First-principles data

Crystal; Symmetry; System; Method; Remark; Result
wurtzite AlN; P63mc; Mg on Al's site next to interstitial H, charge 0, atom: Mg with 4 N at 2.01 to 2.13 Å, part of the defect; r2SCAN ΔSCF; "such values missed their lab check, which had only other elements; the frozen core may make Mg's shifts 10 to 20% too large"; "Mg 2p core-level shift with respect to Mg_Al in the -1 charge state 1.30 eV; Mg 2p initial-state CLS vs. Mg_Al (q = -1) 1.21 eV; final-state screening term in ΔE_B(Mg 2p) relative to Mg_Al(q = -1) 0.09 eV"
zincite (ZnO); -; Mg_Zn–Mg_Zn complex, charge 0, atom: Mg with 4 O at 1.96 Å, part of the defect; PBEsol ΔSCF on r2SCAN geometries; "such values missed their lab check, which had only other elements; the frozen core may make Mg's shifts 10 to 20% too large"; Mg 2p core-level shift with respect to Mg_Zn in the 0 charge state 0.01 eV
rocksalt MgO; -; point defect Al_Mg, charge +1, atom: Mg with 6 O at 2.09 to 2.26 Å, 4.2 Å from the defect; r2SCAN ΔSCF; "such values missed their lab check, which had only other elements; the frozen core may make Mg's shifts 10 to 20% too large"; "change in magnesium 2p binding energy from its perfect-crystal value 0.49 eV; Mg 2p initial-state CLS vs. defect-free bulk 0.48 eV; final-state relaxation contribution to the Mg 2p BE shift from the perfect-lattice value 0.01 eV"
beta-Si3N4; -; Mg_Si–C_Si complex, charge 0, atom: Mg with 4 N at 1.93 to 2.07 Å, part of the defect; r2SCAN ΔSCF; "such values missed their lab check, which had only other elements; the frozen core may make Mg's shifts 10 to 20% too large"; "Mg 2p core-level shift with respect to Mg_Si in the -2 charge state 1.93 eV; Mg 2p initial-state CLS vs. Mg_Si (q = -2) 1.89 eV; final-state screening term in ΔE_B(Mg 2p) relative to Mg_Si(q = -2) 0.04 eV"
monoclinic InGaZnO4 (indium gallium zinc oxide); P2/m; Si_Ga–Mg_Zn complex, Ga and Zn ordered in rows, charge +1, atom: Mg with 5 O at 1.96 to 2.19 Å, part of the defect; PBEsol ΔSCF on r2SCAN geometries; "such values missed their lab check, which had only other elements; the frozen core may make Mg's shifts 10 to 20% too large"; Mg 2p core-level shift with respect to Mg_Zn in the 0 charge state 0.51 eV
baddeleyite (ZrO2); -; v_O–Mg_Zr complex, charge 0, on the O site with 3 Zr at 2.05 to 2.16 Å, atom: Mg with 6 O at 2.03 to 2.28 Å, part of the defect; r2SCAN ΔSCF; "such values missed their lab check, which had only other elements; the frozen core may make Mg's shifts 10 to 20% too large"; "Mg 2p core-level shift with respect to Mg_Zr in the -2 charge state 0.39 eV; Mg 2p initial-state CLS vs. Mg_Zr (q = -2) 0.42 eV; final-state screening term in ΔE_B(Mg 2p) relative to Mg_Zr(q = -2) -0.03 eV"